Calculations on the reaction CHC(C)O* → CCO* + CH* on Rh(211) precovered with 16.9 O per nm² (1.07 nm² cell) with r2SCAN+rVV10//rev-vdW-DF2 (remark: the same calculation in rev-vdW-DF2 missed its lab check on clean surfaces' barriers; the layer has a lower arrangement that the search missed; the surface itself rearranges; the energy of spin polarization is rev-vdW-DF2's; the layer rearranges into a higher form than its reference, and a lower one may exist; may include a further rebuilding of the surface; the layer is metastable; the slab's lower magnetic state isn't used) yield an E_TS(covered) − E_TS(clean), both relative to the gas phase of 1.79 eV.
With RPBE ΔSCF on r2SCAN+rVV10 geometries, we obtain for a Cl atom (in Cl2Si; bonded to Si, and to Co of the surface) of reacted SiHCl3 (split into Cl2Si (on Co), H (on Co) and Cl (on Co)) on adsorbate-free Co(0001) (areal coverage of 1.19 per square nanometer) (remark: not checked against measurements; other products may be lower) a Cl 2p3/2 BE shift (after adding the work function of the surface without adsorbates, reference: Cl attached to Si in SiHCl3 vapor) of -2.91 eV.
Calculations on Al on W's site in a stack of orthorhombic Hf0.5Zr0.5O2 between W(001) electrodes (in the electrode's outer plane at interface 1, at a site bonded to 2 Hf + 8 W, 7.5×10¹³ per cm²) with HSE06 (remark: one site in one model; a hybrid's energy for a metal is a doubtful reference; not checked against measurements) yield a formation energy at the electrode's Fermi level (against fcc Al and bcc W) of -1.13 eV.
With LDA, we obtain for cerium-doped HfO2 in the polar Pca2_1 phase, Ce on 6.25% of cation sites ((111) film with ε_xx = ε_yy = -1% in the film plane, one quasirandom Hf30Ce2O64 supercell, monodomain, index 1 for the long axis, index 3 for the polarization direction relative to fluorite) (remark: not checked against measurements) a second-order elastic constant C44 of 94 GPa, a second-order elastic constant C55 of 100 GPa and a second-order elastic constant C66 of 140 GPa.
Calculations on H_i–H_i in m-hafnium(IV) oxide (spin state with total moment 1 μB for defect charge -1 and 0 μB for defect charge -2, metastable form of the defect at charge -1) with HISS (remark: one charge is never the lowest (negative U); it has rearranged away from the named sites; the pair isn't bound at some charges; such values missed their lab check) yield an E(q = -1, R_eq of q = -2) − E(q = -1, R_eq of q = -1) of 1.85 eV, a Huang–Rhys factor in charge state -1, starting from the geometry of charge state -2 of 53, a ħΩ (charge -1, -1/-2 configuration coordinate) of 32 meV, an E(q = -2, R_eq of q = -1) − E(q = -2, R_eq of q = -2) of 2.13 eV, a Huang–Rhys factor in charge state -2, starting from the geometry of charge state -1 of 49 and a ħΩ (charge -2, -1/-2 configuration coordinate) of 40 meV.
With HSE06 on r2SCAN geometries, we obtain for an In atom (bonded to 6 O; 3.88 Å from the defect) at an O vacancy (charge 0; the missing O was bonded to 2 In and 1 Ga; nearest metals Ga at 1.5 Å, In at 1.8 Å, In at 2.4 Å, Zn at 3.2 Å and Zn at 3.2 Å) in melt-quenched amorphous InGaZnO4 (quench rate 3 K/ps) (remark: such values missed their lab check, which had only other elements; a learned potential made the glass) a ¹¹⁵In nuclear quadrupole coupling constant (C_Q) of -223 MHz.
With DD-PBE0 on HSE06 geometries, we obtain for Ga_Si in 4H-carborundum (4H polytype, charge 0, spin 1/2, on the hexagonal site of Si, about C1 symmetry, nucleus: C with 4 Si at 1.89 to 1.90 Å, 6.05 Å from the atom with the most spin) an isotropic HFCC for ¹³C of 4.64 MHz, a dipolar part of the ¹³C hyperfine interaction, (A∥ − A_iso)/2 of 6.74 MHz and a Voronoi spin population of the atom of 0.059 electrons.
With HISS, we obtain for substitutional nitrogen on the oxygen site with additional hydrogen in the vicinity of the amorphous Al2O3/bixbyite In2O3(001) interface (located in bixbyite-type In2O3 at a distance of 7.2 Å from interface 1) (remark: one site in one model; includes a wider rearrangement of the stack; the passivant doesn't stay bonded at the defect; an unsure charge correction; not checked against measurements) a binding energy with respect to free atomic hydrogen (positive if bound) for E_F at the valence band edge of bixbyite-type In2O3 of 5.56 eV.